First-principles data

- Li2LaNpO2Se2 (P4mm): r²SCAN avg. Bader charge (Li) 0.87 e, avg. Bader charge (La) 2.05 e, avg. Bader charge (Np) 2.04 e, avg. Bader charge (O) -1.34 e, avg. Bader charge (Se) -1.57 e
- Pt3Ge4 (C2/m, No. 12): r²SCAN elastic stiffness constant C44 69.4 GPa, elastic stiffness constant C55 57.3 GPa, elastic stiffness constant C66 37.5 GPa, elastic stiffness constant C15 -1.2 GPa, elastic stiffness constant C25 -17.1 GPa, elastic stiffness constant C35 7.5 GPa
- Sr6PdP (C2/m): r2SCAN+rVV10 K 16.6 GPa
- MnRaH9 (P6_3/mmc, No. 194): r2SCAN shifted to the HSE06 gap direct optical absorption onset E_onset at 1 μm⁻¹ 4.75 eV, calculated absorption edge offset above E_g 0.27 eV, direct optical absorption onset E_onset at 10 μm⁻¹ 4.98 eV, linear absorption coefficient (direct transitions, 589 nm) 0.00 per μm, ideal PCE at 0.5 μm absorber thickness (direct transitions only) 0.0 %
- PdIBr (P2_1/c, No. 14): r2SCAN+rVV10 electric field gradient V_zz at I -66.3 ×10²¹ V/m², I-site field-gradient asymmetry parameter 0.28, I quadrupolar coupling constant C_Q (absolute value) 1104 MHz, I NQR frequency ν_NQR (highest line) 326 MHz, electric field gradient V_zz at Br -36.7 ×10²¹ V/m², Br-site field-gradient asymmetry parameter 0.38
- In5Ca3Br12 (P-62m, No. 189): r2SCAN+rVV10 real part ε_1 of the complex permittivity for 633 nm light 4.7, ε_2 at 633 nm 0.25
- YKGeS3 (P2_1/m, No. 11): r2SCAN+rVV10 electron band mass 0.51 m₀
- Al3Ir2Y2 (C2/m, No. 12): r²SCAN avg. Bader charge (Y) 1.67 e, avg. Bader charge (Ir) -3.73 e, avg. Bader charge (Al) 1.37 e
- Sr2Ca3Sb4 (P21/c): r2SCAN+rVV10 density-of-states mass of conduction electrons 6.3 m₀, conduction-band effective DOS at 300 K 4e+20 cm⁻³, energy of the next conduction band above the lowest one 0.00 eV, hole effective mass m_h* 0.69 m₀, effective hole mass for density of states calculations 1.1 m₀, 300 K effective density of valence-band states N_V 3e+19 cm⁻³
- C13H10N2O6S (P-1): HSE06 calculated min. direct gap 2.83 eV, calculated E_g^SOC 2.83 eV
- Co9Mg2Sc (R-3m, No. 166): r²SCAN avg. Bader charge (Sc) 1.61 e, avg. Bader charge (Mg) 1.58 e, avg. Bader charge (Co) -0.53 e
- In3Pt12Mg (P4/mmm, No. 123): r²SCAN σ_abs/V for a small spherical nanoparticle in water at λ = 400–700 nm 12 μm²/μm³, σ_abs/V for a small spherical nanoparticle in water at λ = 700–1350 nm 4.5 μm²/μm³
- HfCrAs2 (P-3m1): r²SCAN DOS at E_F with SOC 0.35 per eV per atom
- HfCs2Cl4F2 (C2/m, No. 12): r2SCAN+rVV10 density-of-states mass of conduction electrons 6.0 m₀, conduction-band effective DOS at 300 K 3.7e+20 cm⁻³, energy of the next conduction band above the lowest one 0.93 eV, hole effective mass m_h* 3.1 m₀, effective hole mass for density of states calculations 6.8 m₀, 300 K effective density of valence-band states N_V 4.4e+20 cm⁻³
- K2Pu3O8(SeO3)2 (P-1): r²SCAN magnitude of the Pu spin magnetic moment with spin-orbit coupling 1.54 Bohr magnetons, total m_s (with SOC) 5.59 μB per formula unit
- Pd2CoSe4 (Imma, No. 74): HSE06 calculated band gap 0.00 eV